Au_Ni in a-Ni55W45, averaged over sites
functional: r2SCAN
remark: this method missed its lab check; a learned potential made the glass; some hops end in hardly any well; only 1 site gave a value; sites were chosen for an easy hop of the host's atom
activation energy of the vacancy hop relative to Ni's own (barrier difference less binding): 0.06 eV

P on Ni's site in amorphous Ni50Ta50, mean over sites
functional: r2SCAN
remark: this method missed its lab check; a learned potential made the glass; only 2 sites gave a value; sites were chosen for an easy hop of the host's atom
activation energy of the vacancy hop relative to Ni's own (barrier difference less binding): -0.71 eV